Q: What does r²SCAN molecular dynamics give for the recoil ejection of Cu from the surface of bare Cu(111) (kick along the outward normal to the Cu atom, which has 9 Cu-Cu bonds to the surface and is outermost, 0.66 nm² cell at 0 K, one trajectory after a recoil of 5.187 eV) (remark: may be off, as the trajectory didn't conserve energy well)?
A: The kinetic energy of the Cu along the normal (at 132.1 fs) is 0.73 eV and the kinetic energy of the Cu along the normal (at 167.97 fs) is 0.52 eV.